optB88-vdW predicts that ordered Ba₀.₇₅Sr₀.₂₅C₂ (C2, no. 5) (remark: doubtful: it includes the strain energy of another functional's geometry) has a mixing enthalpy with respect to C2/c BaC₂ and C2/c SrC₂ of 3.282 meV/atom.